Relaxed structures from a DFT study of one impact of a neutral 15 eV Ar atom on initially bare Si(100), with buckled dimers (p(2×2)), after adding 10.2 Cl per nm²; incident along the normal, on a line that passes 1.55 Å from Cl 0.7 Å below the top and 1.81 Å from Cl 1.9 Å below the top

They can include metastable forms, forms that only their symmetry keeps from distorting, and reference structures, such as a clean host or a free molecule. Many lattices were held, and may come from another functional. Learned potentials proposed many of the starting structures, and made any amorphous part.

A slab after an impact (1 Ar, 24 Cl, 32 H and 144 Si atoms), relaxed in r2SCAN with the first 64 atoms held:
201
Lattice="10.8715 10.8715 0 -10.8715 10.8715 0 0 0 29.7" pbc="T T F"
H -1.903 3.509 2
H 3.515 3.532 2.007
H -0.791 4.621 2
H 4.622 4.638 2.007
H -4.622 6.233 2.007
H 0.791 6.251 2
H -3.515 7.339 2.007
H 1.903 7.362 2
H -7.338 8.945 2
H 3.533 8.945 2
H -1.92 8.968 2.007
H 8.951 8.968 2.007
H -6.227 10.056 2
H -0.814 10.074 2.007
H 4.644 10.056 2
H 10.057 10.074 2.007
H -10.057 11.669 2.007
H -4.644 11.687 2
H 0.814 11.669 2.007
H 6.227 11.687 2
H -8.951 12.775 2.007
H -3.533 12.798 2
H 1.92 12.775 2.007
H 7.338 12.798 2
H -1.903 14.381 2
H 3.515 14.404 2.007
H -0.791 15.492 2
H 4.621 15.51 2.007
H -4.622 17.105 2.007
H 0.791 17.123 2
H -3.515 18.211 2.007
H 1.903 18.234 2
Si 0 0 2.928
Si -2.718 2.718 2.928
Si 2.718 2.718 2.928
Si -5.436 5.436 2.928
Si 0 5.436 2.928
Si 5.436 5.436 2.928
Si -8.154 8.154 2.928
Si -2.718 8.154 2.928
Si 2.718 8.154 2.928
Si 8.154 8.154 2.928
Si -5.436 10.872 2.928
Si 0 10.872 2.928
Si 5.436 10.872 2.928
Si -2.718 13.589 2.928
Si 2.718 13.589 2.928
Si 0 16.307 2.928
Si -1.359 1.359 4.287
Si -4.077 4.077 4.287
Si 1.359 4.077 4.287
Si -6.795 6.795 4.287
Si -1.359 6.795 4.287
Si 4.077 6.795 4.287
Si -9.513 9.513 4.287
Si -4.077 9.513 4.287
Si 1.359 9.513 4.287
Si 6.795 9.513 4.287
Si -6.795 12.231 4.287
Si -1.359 12.231 4.287
Si 4.077 12.231 4.287
Si -4.077 14.948 4.287
Si 1.359 14.948 4.287
Si -1.359 17.666 4.287
Si 0.008 2.723 5.642
Si -2.718 5.435 5.629
Si -5.437 8.16 5.641
Si -0.001 8.153 5.63
Si 5.434 8.16 5.642
Si -8.159 10.884 5.627
Si -2.715 10.857 5.643
Si 2.713 10.884 5.627
Si 8.156 10.859 5.644
Si -5.431 13.58 5.638
Si 0.008 13.594 5.642
Si 5.44 13.579 5.638
Si -2.717 16.306 5.629
Si -0.002 19.023 5.629
Si 2.714 5.434 5.654
Si 2.715 16.305 5.653
Si -1.345 4.099 6.982
Si -4.091 6.769 6.982
Si 1.355 6.827 6.997
Si -1.353 9.496 6.998
Si -6.783 9.556 6.976
Si 4.085 9.555 6.976
Si -9.507 12.228 6.999
Si -4.087 12.206 6.993
Si 1.365 12.226 6.999
Si 6.784 12.206 6.994
Si -6.804 14.915 6.998
Si 4.068 14.914 6.998
Si -1.344 14.97 6.982
Si -4.09 17.64 6.982
Si 1.358 17.699 6.996
Si -1.353 20.367 6.997
Si -2.705 2.705 8.287
Si -2.724 8.119 8.326
Si -8.155 8.236 8.312
Si 2.715 8.233 8.315
Si -10.862 10.867 8.347
Si 0.011 10.865 8.349
Si -2.702 13.574 8.285
Si -5.456 16.283 8.338
Si 5.413 16.284 8.336
Si -2.724 18.991 8.326
Si 0.005 5.464 8.356
Si -5.454 10.881 8.398
Si 5.414 10.88 8.398
Si -8.13 13.539 8.387
Si 2.741 13.538 8.387
Si 0.007 16.336 8.354
Si -6.83 6.845 9.615
Si 4.041 6.842 9.618
Si -4.074 14.878 9.639
Si 6.793 14.88 9.64
Si -1.36 1.364 9.66
Si 1.382 4.078 9.662
Si -1.368 6.815 9.73
Si -4.088 9.459 9.671
Si 6.778 9.454 9.671
Si -9.45 9.601 9.745
Si 1.419 9.597 9.749
Si -1.357 12.237 9.66
Si 1.384 14.95 9.661
Si -1.365 17.687 9.729
Si -6.792 12.211 9.86
Si 4.077 12.209 9.858
Si 0.005 2.741 10.989
Si -2.758 5.375 10.993
Si 2.726 5.472 10.981
Si -5.458 8.117 11.037
Si 5.416 8.109 11.042
Si 0.041 8.215 11.022
Si -2.755 10.855 10.958
Si 8.113 10.851 10.954
Si 0.01 13.612 10.989
Si -2.756 16.245 10.991
Si 2.728 16.345 10.979
Si 0.047 19.089 11.015
Si -5.376 13.594 11.159
Si 5.491 13.594 11.153
Si -8.155 10.891 11.318
Si 2.716 10.888 11.317
Si -4.567 6.251 12.148
Si 4.576 4.629 12.23
Si 4.574 15.499 12.229
Si -4.561 17.117 12.155
Si -1.472 3.976 12.335
Si -1.205 9.73 12.28
Si 9.665 9.725 12.273
Si -1.466 14.851 12.332
Si 1.253 6.731 12.363
Si 6.795 12.096 12.444
Si 1.257 17.607 12.358
Si -4.073 12.096 12.456
Si 1.397 1.676 12.576
Si 4.048 9.249 12.558
Si -6.821 9.253 12.563
Si 1.403 12.548 12.577
Si -0.442 0.639 13.631
Si 0.076 5.122 13.597
Cl -2.169 8.488 13.611
Si -0.435 11.514 13.635
Si -2.28 13.066 13.627
Si 8.582 13.062 13.624
Si 0.08 16.001 13.592
Cl -2.155 19.325 13.586
Si 2.924 7.466 13.803
Si -5.488 10.744 13.813
Si 5.382 10.742 13.798
Si 2.926 18.339 13.804
Si 1.787 3.59 14.104
Si 1.79 14.467 14.101
Cl -4.198 6.347 14.194
Cl -4.175 17.181 14.201
Si 3.645 5.132 14.314
Si 3.65 16.003 14.319
Cl -6.81 12.097 14.662
Cl 4.045 12.066 14.663
Cl -0.589 5.899 15.386
Cl -4.54 9.925 15.43
Cl 6.373 9.932 15.392
Cl -0.577 16.78 15.384
Cl 2.35 8.408 15.549
Cl -0.265 10.741 15.535
Cl 10.596 10.731 15.525
Cl 8.097 13.616 15.546
Cl 2.353 19.285 15.546
Cl -2.756 13.618 15.552
Cl 1.351 2.799 15.966
Cl 1.346 13.687 15.968
Si 4.245 5.143 16.626
Si 4.256 15.969 16.631
Cl -5.241 6.488 17.22
Cl 5.536 6.618 17.198
Cl -5.872 14.241 17.282
Cl 4.908 14.155 17.282
Cl 2.518 5.526 17.645
Cl 2.545 16.44 17.641
Ar -0.84 19.107 18.246

A slab after an impact (24 Cl, 32 H and 144 Si atoms), relaxed in r2SCAN with the first 64 atoms held:
200
Lattice="10.8715 10.8715 0 -10.8715 10.8715 0 0 0 29.7" pbc="T T F"
H -1.903 3.509 2
H 3.515 3.532 2.007
H -0.791 4.621 2
H 4.622 4.638 2.007
H -4.622 6.233 2.007
H 0.791 6.251 2
H -3.515 7.339 2.007
H 1.903 7.362 2
H -7.338 8.945 2
H 3.533 8.945 2
H -1.92 8.968 2.007
H 8.951 8.968 2.007
H -6.227 10.056 2
H -0.814 10.074 2.007
H 4.644 10.056 2
H 10.057 10.074 2.007
H -10.057 11.669 2.007
H -4.644 11.687 2
H 0.814 11.669 2.007
H 6.227 11.687 2
H -8.951 12.775 2.007
H -3.533 12.798 2
H 1.92 12.775 2.007
H 7.338 12.798 2
H -1.903 14.381 2
H 3.515 14.404 2.007
H -0.791 15.492 2
H 4.621 15.51 2.007
H -4.622 17.105 2.007
H 0.791 17.123 2
H -3.515 18.211 2.007
H 1.903 18.234 2
Si 0 0 2.928
Si -2.718 2.718 2.928
Si 2.718 2.718 2.928
Si -5.436 5.436 2.928
Si 0 5.436 2.928
Si 5.436 5.436 2.928
Si -8.154 8.154 2.928
Si -2.718 8.154 2.928
Si 2.718 8.154 2.928
Si 8.154 8.154 2.928
Si -5.436 10.872 2.928
Si 0 10.872 2.928
Si 5.436 10.872 2.928
Si -2.718 13.589 2.928
Si 2.718 13.589 2.928
Si 0 16.307 2.928
Si -1.359 1.359 4.287
Si -4.077 4.077 4.287
Si 1.359 4.077 4.287
Si -6.795 6.795 4.287
Si -1.359 6.795 4.287
Si 4.077 6.795 4.287
Si -9.513 9.513 4.287
Si -4.077 9.513 4.287
Si 1.359 9.513 4.287
Si 6.795 9.513 4.287
Si -6.795 12.231 4.287
Si -1.359 12.231 4.287
Si 4.077 12.231 4.287
Si -4.077 14.948 4.287
Si 1.359 14.948 4.287
Si -1.359 17.666 4.287
Si 0.01 2.722 5.644
Si -2.711 5.433 5.627
Si 0.007 8.146 5.636
Si -5.436 8.158 5.638
Si -8.16 10.887 5.625
Si -2.715 10.857 5.641
Si 2.713 10.881 5.628
Si 8.162 10.855 5.644
Si -5.436 13.585 5.636
Si 0.006 13.593 5.641
Si 5.445 13.572 5.635
Si -2.727 16.321 5.621
Si 2.715 16.309 5.65
Si -0.002 19.024 5.629
Si 2.713 5.435 5.66
Si 5.419 8.166 5.653
Si -1.34 4.099 6.986
Si -4.079 6.774 6.974
Si 1.359 6.821 7.024
Si 6.777 6.778 6.985
Si -6.79 9.55 6.966
Si -1.344 9.499 6.993
Si 4.049 9.544 7.006
Si -9.499 12.231 7.004
Si -4.091 12.209 6.983
Si 1.371 12.226 6.995
Si 6.78 12.189 6.995
Si -6.801 14.921 7.005
Si 4.076 14.92 6.979
Si -1.345 14.99 6.957
Si 1.351 17.696 6.995
Si -1.342 20.368 7.004
Si -2.716 13.615 8.244
Si 5.405 5.429 8.346
Si -2.705 8.117 8.322
Si -8.151 8.223 8.308
Si 0.018 10.864 8.349
Si 8.181 13.556 8.272
Si 5.441 16.269 8.317
Si -2.729 19.003 8.328
Si 0.011 5.45 8.38
Si 2.678 8.23 8.39
Si -10.831 10.853 8.357
Si -5.464 10.878 8.381
Si 5.397 10.871 8.403
Si -8.128 13.545 8.396
Si 2.742 13.563 8.364
Si -0.007 16.342 8.356
Si -1.343 1.347 9.645
Si -6.809 6.823 9.579
Si -4.072 9.475 9.644
Si -1.326 12.316 9.582
Si -4.083 14.884 9.63
Si 6.812 14.857 9.628
Si 1.395 4.071 9.701
Si -1.373 6.803 9.748
Si 4.044 6.839 9.67
Si 6.753 9.435 9.683
Si 1.39 14.969 9.654
Si -1.391 17.681 9.733
Si -9.428 9.571 9.773
Si 1.336 9.594 9.841
Si 4.055 12.235 9.827
Si -6.791 12.199 9.853
Si -2.747 10.974 10.838
Si 8.105 10.853 10.919
Si 0.042 2.675 10.996
Si -2.712 5.314 10.992
Si 2.703 5.494 11.036
Si -5.403 8.062 10.981
Si -0.001 13.656 10.99
Si -2.821 16.276 11.003
Si 2.752 16.351 10.969
Si 0.037 19.068 11.021
Si 5.393 8.131 11.113
Si -5.42 13.623 11.133
Si 5.496 13.584 11.132
Si -0.031 8.151 11.164
Si -8.097 10.851 11.345
Si 2.698 10.951 11.294
Si -4.528 6.198 12.124
Si 9.592 9.67 12.246
Si -1.294 9.843 12.223
Si 4.585 15.481 12.221
Si -4.625 17.102 12.249
Si -1.369 3.964 12.349
Si 4.508 4.617 12.277
Si -1.475 14.917 12.324
Si 6.83 12.12 12.426
Si -4.027 12.182 12.408
Si 1.293 17.617 12.356
Si 1.391 6.811 12.496
Si 3.993 9.36 12.537
Si 1.354 1.525 12.61
Si -6.721 9.18 12.554
Si 1.383 12.564 12.569
Cl -2.88 9.051 13.539
Cl -2.334 19.262 13.469
Si -0.51 0.519 13.64
Si 0.193 5.131 13.611
Si -4.937 10.344 13.592
Si -0.466 11.545 13.64
Si -2.259 13.136 13.627
Si 8.617 13.063 13.627
Si 0.095 16.031 13.595
Si 5.378 10.81 13.758
Si 2.982 18.31 13.809
Si 3.131 7.597 13.885
Si 1.772 14.463 14.107
Si 1.695 3.363 14.186
Cl -4.122 6.328 14.166
Cl -4.068 16.927 14.247
Si 3.66 15.967 14.315
Si 3.884 4.128 14.479
Cl 4.123 12.219 14.625
Cl -6.104 13.097 14.843
Cl -0.709 5.955 15.279
Cl 6.317 9.949 15.363
Cl -0.537 16.85 15.377
Cl 2.284 8.724 15.452
Cl 10.496 10.54 15.509
Cl -0.416 10.742 15.533
Cl 8.085 13.59 15.545
Cl 2.426 19.292 15.536
Cl -4.946 10.234 15.627
Cl -2.689 13.646 15.57
Cl 1.075 2.626 16.02
Cl 1.326 13.662 15.964
Si 4.263 15.966 16.626
Si 4.039 5.119 16.66
Cl 5.246 6.716 17.014
Cl 2.166 5.685 17.219
Cl -5.267 6.529 17.189
Cl 4.947 14.182 17.32
Cl 2.54 16.417 17.625
Cl -6.225 14.505 17.93
